## Hf5Fe6Al in Immm
r²SCAN results
resistivity times mean free path along worst axis: 28.5 ×10⁻¹⁶ Ω m²